Computed values

r2SCAN predicts that a (010) slab of MnPdTe4 (about 8 Å thick ({11-20} on the underlying hexagonal axes), with Cd for the outermost Mn) has a near-Fermi-level density of states (DOS, window half-width ≈ 0.2 eV) of 0.474 states/eV per atom and a largest local spin magnetic moment μ_spin of 3.217 μB. PBEsol predicts that the (0001) surface plane of Mg3Zr4 [P6_3/m, No. 176] (7.5 Å film) has a near-Fermi-level density of states (DOS, window half-width ≈ 0.2 eV) of 1.066 states/eV per atom. r2SCAN gives a (100) slab of Ta4Ga2C (about 7 Å thick (on the ordered crystal's own axes), with Zr for the outermost Ta) a near-Fermi-level density of states (DOS, window half-width ≈ 0.2 eV) of 0.631 states/eV per atom. r2SCAN predicts that the (10-10) surface plane of Pd2AuZn6 [P-62m, No. 189] (19.1 Å film) has a near-Fermi-level density of states (DOS, window half-width ≈ 0.2 eV) of 0.327 states/eV per atom. r²SCAN+SOC predicts that the (1 0 0) surface plane of MoIr2 [Pnma, No. 62] (4.8 Å film) has a near-Fermi-level density of states (DOS, window half-width ≈ 0.2 eV) of 1.026 states/eV per atom. PBEsol predicts that Ir5Rh4 [I4/mmm, No. 139] has a near-Fermi-level density of states (DOS, window half-width ≈ 0.2 eV) of 0.985 states/eV per atom. PBEsol gives RhNi4Cu4 [I4/mmm, No. 139] a near-Fermi-level density of states (DOS, window half-width ≈ 0.2 eV) of 1.342 states/eV per atom, a spin polarisation near the Fermi level of -16.66 % and a largest local spin magnetic moment μ_spin of 0.132 μB. r²SCAN+SOC gives the (1 1 0) surface plane of La2ZnIn [P4/mmm, No. 123] (13.3 Å film) a near-Fermi-level density of states (DOS, window half-width ≈ 0.2 eV) of 0.989 states/eV per atom. HSE06 predicts that V2Mo3Cr4 [P-3m1, No. 164] has a near-Fermi-level density of states (DOS, window half-width ≈ 0.2 eV) of 0.388 states/eV per atom. r2SCAN gives the (0 1 0) surface plane of WMoIrAg [Pmm2, No. 25] (20.2 Å film) a near-Fermi-level density of states (DOS, window half-width ≈ 0.2 eV) of 0.735 states/eV per atom. SCAN+rVV10 predicts that the (10-10) surface of TiTaAl [P63/mmc] (7.9 Å film) has a near-Fermi-level density of states (DOS, window half-width ≈ 0.2 eV) of 0.849 states/eV per atom. HSE06 gives the (1 1 0) surface plane of Ag3Cu7 [P4mm, No. 99] (5.8 Å film) (remark: doubtful) a near-Fermi-level density of states (DOS, window half-width ≈ 0.2 eV) of 0.208 states/eV per atom. HSE12s gives the (1 0 0) surface plane of Nb3Al2 [P4/mbm, No. 127] (10.4 Å film) a near-Fermi-level density of states (DOS, window half-width ≈ 0.2 eV) of 0.606 states/eV per atom. HISS predicts that the (1 1 0) surface plane of Ba2Cd [I4/mmm, No. 139] (11.9 Å film) has a near-Fermi-level density of states (DOS, window half-width ≈ 0.2 eV) of 0.926 states/eV per atom. r2SCAN gives the (0 1 0) surface plane of TaNb2Mo3 [Amm2, No. 38] (9.6 Å film) a near-Fermi-level density of states (DOS, window half-width ≈ 0.2 eV) of 0.978 states/eV per atom. r²SCAN+SOC predicts that Ti2MoSb [P4/mmm, No. 123] has a near-Fermi-level density of states (DOS, window half-width ≈ 0.2 eV) of 0.751 states/eV per atom and a mean carrier speed at the Fermi energy of 3.280 10⁵ m/s. HSE12s gives the (0 0 1) surface plane of TaVSi [Pnma, No. 62] (3.9 Å film) a near-Fermi-level density of states (DOS, window half-width ≈ 0.2 eV) of 0.506 states/eV per atom. MS-PBEl gives WPd4Au [Pmmm] a near-Fermi-level density of states (DOS, window half-width ≈ 0.2 eV) of 0.555 states/eV per atom. r²SCAN+rVV10 predicts that the (10-10) surface of Zr6CO2 [P-31m] (19.5 Å film) has a near-Fermi-level density of states (DOS, window half-width ≈ 0.2 eV) of 0.743 states/eV per atom. HSE06 predicts that the (0 1 0) surface plane of La3FeAu [C2/m, No. 12] (5.7 Å film) has a near-Fermi-level density of states (DOS, window half-width ≈ 0.2 eV) of 0.647 states/eV per atom, a spin polarisation near the Fermi level of -3.60 % and a largest local spin magnetic moment μ_spin of 1.665 μB. r2SCAN gives a (110) slab of Hf3RuPd2 (about 9 Å thick, with Pt for the outermost Pd) a near-Fermi-level density of states (DOS, window half-width ≈ 0.2 eV) of 0.759 states/eV per atom. HSE06 predicts that the (1 0 0) surface plane of V5Al3 [I-4m2, No. 119] (5.5 Å film) has a near-Fermi-level density of states (DOS, window half-width ≈ 0.2 eV) of 0.678 states/eV per atom. v2-sregTM gives the (110) surface of rock-salt InAs [Fm-3m] (16.0 Å film) a near-Fermi-level density of states (DOS, window half-width ≈ 0.2 eV) of 0.551 states/eV per atom. MVS predicts that CaCu3 [R-3m, No. 166] has a near-Fermi-level density of states (DOS, window half-width ≈ 0.2 eV) of 0.380 states/eV per atom and a mean carrier speed at the Fermi energy of 7.653 10⁵ m/s. SOGGA predicts that the (1 1 0) surface plane of ScCu2Al [Fm-3m, No. 225] (8.7 Å film) has a near-Fermi-level density of states (DOS, window half-width ≈ 0.2 eV) of 0.561 states/eV per atom. HSE06 gives the (1 0 0) surface plane of Sr2Cu3O5 [Cmmm, No. 65] (3.9 Å film) a near-Fermi-level density of states (DOS, window half-width ≈ 0.2 eV) of 0.306 states/eV per atom. HSE06 predicts that the (11-20) surface plane of Ti4AlGeN2 [P-6m2, No. 187] (7.4 Å film) has a near-Fermi-level density of states (DOS, window half-width ≈ 0.2 eV) of 0.373 states/eV per atom. HSE06 gives a (100) slab of PdPb2 (about 14 Å thick) (remark: doubtful) a near-Fermi-level density of states (DOS, window half-width ≈ 0.2 eV) of 0.430 states/eV per atom. HISS predicts that the (1 1 0) surface plane of Au5Cu [P4/mmm, No. 123] (8.1 Å film) has a near-Fermi-level density of states (DOS, window half-width ≈ 0.2 eV) of 0.241 states/eV per atom. v2-sregTM predicts that the (1 1 0) surface plane of HfCu2 [I4/mmm, No. 139] (4.6 Å film) has a near-Fermi-level density of states (DOS, window half-width ≈ 0.2 eV) of 0.463 states/eV per atom. HSE06 predicts that the (311) surface of IrPt3 [Pm-3m] (11.7 Å film) has a near-Fermi-level density of states (DOS, window half-width ≈ 0.2 eV) of 0.888 states/eV per atom. r2SCAN gives the (0 0 1) surface plane of TaNb11 [Immm, No. 71] (9.8 Å film) a near-Fermi-level density of states (DOS, window half-width ≈ 0.2 eV) of 0.880 states/eV per atom.